Calculations on La at the Σ3 (111)[1-10] symmetric tilt grain boundary in fcc Cu (one solute atom per 0.66 nm²) with RPBE (remark: the same calculation in r2SCAN missed its lab check) yield a segregation energy at the most stable site, relative to a substitutional site in bulk Cu (negative = favorable segregation) of 0.13 eV.

Calculations on a surface W atom (bonded to H and 10 W; level with the adsorbate-free surface's top heavy atom; one of 2 alike) beside the adsorbed product of the step C5H5* → C5H4* + H* (earlier: Cp is adsorbed alone) on bare (110)-oriented tungsten surface (coverage 0.88 per nm²) with r2SCAN ΔSCF on r2SCAN+rVV10 geometries (remark: its lab check passed, but had no case like this; the product may have lower forms) yield a W 4f7/2 BE (vs. EF, one-point calibration to experiment) of 31.19 eV, a W 4f7/2 CLS relative to the substrate component of -0.20 eV, a ΔBE_initial(W 4f7/2) vs. substrate peak of -0.05 eV and a W 4f7/2 XPS shift due to final-state effects, measured from the substrate's own peak of -0.15 eV.

With r²SCAN, we obtain for the Ni_{Ti} defect in Ti2CN (I4_1/amd) (an ordered alloy) a q_Bader(Ni) of 0.93 e, a local magnetic moment on Ni of 1.33 μ_B, a trace of the relaxation volume tensor of -0.7 Å³, a closest Ni-C contact of 2.09 Å and a closest Ni-N contact of 2.19 Å.

With r2SCAN+rVV10, we obtain for perovskite GdScO3 ((111) film at -2% biaxial strain, space group P21/c) (remark: not checked against measurements; 4f levels left out) a fraction of O character at the top of the valence band of 0.94, a fraction of Gd character at the top of the valence band of 0.05, a Sc-projected weight of the conduction band edge of 0.77, a Gd-projected weight of the conduction band edge of 0.14 and an O-projected weight of the conduction band edge of 0.08.